With r2SCAN with a full core hole, we obtain for an O atom (of a hydroxyl; neighbours Ga at 1.89 Å (which has 4 O), In at 2.17 Å (5 O); H at 0.977 Å; 0.98 Å from the defect) at interstitial H (charge +1; as a hydroxyl; nearest metals Ga at 2.5 Å, Ga at 2.7 Å, In at 2.8 Å, Ga at 3.3 Å and Ga at 3.9 Å) in low-density amorphous InGaZnO₄ (4.75 g/cm³) (remark: such values missed their lab check; a learned potential made the glass; includes a lasting rearrangement of the glass) an E_onset(with defect) − E_onset(without defect) for the same atom's O K-edge absorption of 1.22 eV and an O K-edge XAS spectral centroid relative to that of the same atom in the absence of the defect of 0.97 eV.